First-principles data

With r²SCAN, we obtain for a two-dimensional (2D) nanosheet of Ge$_{2}$SSe (under an in-plane biaxial strain of +2%) (remark: doubtful: it relaxed to a cell whose proportions differ from the given one's by over 8%) an electron affinity of 3.24 eV.
Calculations on Pt$_{3}$IrGeSi$_{3}$ (No. 6) with PBE yield a volume of 15.5 Å³ per atom.
With rev-vdW-DF2, we obtain for PbWS$_{2}$Se$_{2}$ (No. 10) (+1.6% [001] uniaxial strain) a lattice constant a of 5.630 Å, a lattice constant b of 3.360 Å, a lattice constant c of 7.394 Å, a density of 7.359 g/cm³, a mean distance to the nearest neighbour of 2.529 Å and a shortest distance from W to its first shell of neighbours of 2.418 Å.
With PET-OMat-S (machine-learned potential), we obtain for BiVO$_{4}$ (No. 65) a shear modulus (Hill average) of 56.39 GPa and a Young's modulus (Hill average) of 149.9 GPa.
Calculations on W3NbS7Se (P3m1) (+2% biaxial strain in the (0001) plane, other dimensions held) with r2SCAN+D3(BJ) yield a mean distance to the nearest neighbour of 2.447 Å, a shortest distance from S to its first shell of neighbours of 2.423 Å and a longest distance from S to its first shell of neighbours of 2.461 Å.
With r²SCAN, we obtain for NiAs$_{2}$ (No. 225) a density of states within about 0.2 eV of the Fermi level of 0.283 states/eV per atom and a mean Fermi velocity of 5.517 10⁵ m/s.
With r²SCAN, we obtain for Pd$_{2}$Ni$_{6}$Ge$_{7}$Si (No. 6) a formation energy of -0.32 eV per atom.
With PBEsol, we obtain for Cr$_{5}$Te$_{8}$ (No. 12) a density of states within about 0.4 eV of the Fermi level of 0.410 states/eV per atom, a spin polarisation near the Fermi level of 16.71 % and a largest spin moment on one atom of 2.771 μB.
With MACE-MPA-0 (machine-learned potential), we obtain for Li$_{2}$Y (No. 227) (at the lattice parameters of Li$_{2}$Ca) a bulk modulus of 12 GPa.
Calculations on monoclinic ZrO2 (P21/c) (-3% biaxial strain in the (001) plane) with PBEsol yield an energy relative to the unstrained cell of 26.56 meV/atom and a mean in-plane stress, positive in tension of -11.97 GPa.
Calculations on CdZnSeTe (No. 156) (biaxial ε$_{∥}$ = -1%, (0001) plane) with PBE (remark: without LO-TO splitting) yield a highest zone-center phonon of 196 cm⁻¹.
Calculations on Al$_{4}$PAs$_{3}$ (No. 8) (biaxial ε$_{∥}$ = -2.25%, (001) plane) with GLLB-SC yield a hole mass (harmonic mean over directions) of 0.417 m_e.
With PBE+U, we obtain for GdPt$_{2}$Ga$_{2}$ (No. 129) a magnetic moment of 0.00 μB per atom.
With PET-OMat-S (machine-learned potential), we obtain for Li2TaAsO6 (R3) a volume of 9.8 Å³ per atom.
Calculations on Li$_{4}$AuNiO$_{5}$ (No. 63) with r²SCAN yield a magnetic moment of 0.00 μB per atom.
Calculations on NaBaHfBiO$_{6}$ (No. 216) (-2.25% [110] uniaxial strain) with r²SCAN (remark: doubtful) yield an electron effective mass of 0.36 electron masses.